Calculated properties

crystal	symmetry	functional	result
monoclinic CdCu2SSnTe3	Cm	r2SCAN	lattice thermal conductivity along the most conductive direction at 300 K (BTE, r2SCAN) 4.38 W m⁻¹ K⁻¹
tetragonal Ta2W	I4/mmm	r2SCAN	formation energy per atom -0.1 eV atom⁻¹
SbS2	C2/m	r²SCAN+rVV10	shear modulus of elasticity 17 GPa; Young's modulus (Y) 42 GPa
HgGa4As4S	R3m	G0W0 with spin-orbit coupling	computed energy band gap 1.1 eV
rhombohedral AlGaSb2	R3m	r2SCAN	computed energy band gap 0.7 eV
orthorhombic HfNTi	Pmn21	r2SCAN	r2SCAN logarithmically averaged phonon energy ħω_log 27.7 meV; λL (clean limit, r2SCAN) 64 nm; ξ0 (clean limit) 377 nm; spread of SC gap Δ(k) over the FS, r2SCAN 67 %; λ⟨ω²⟩ (r2SCAN) 638 meV²
tetragonal PdRe	P4/mmm	r2SCAN	incompressibility 300 GPa
orthorhombic BiO4Re	Cmcm	r2SCAN	absolute reflectance anisotropy between polarizations at 633 nm 30 points; imaginary part of the interband dielectric function averaged over 800–2500 nm 7.2; mean absorption cross section per unit volume of a small sphere in water at wavelengths from 700 to 1350 nm 16.09 μm² per μm³; mean absorption cross section per unit volume of a small sphere in water at wavelengths from 400 to 700 nm 23.1 μm² per μm³